| Formula | Case | Theory | Remark | net Bader charge on the reacting Mg atom at the saddle point [e] | net Bader charge on the reacting O atom at the saddle point [e] | net Bader charge on the reacting C atom at the saddle point [e] | net Bader charge on the reacting F atom at the saddle point [e] |
|---|---|---|---|---|---|---|---|
| clean MgO(100) slab | ligand transfer O* + COF2 → O-COF* + F*, which hands F to a top Mg atom (originally bonded to 5 O), 1.41 nm² cell | r2SCAN+rVV10 | the saddle may be that of another motion | 1.76 | -1.44 | 2.40 | -0.92 |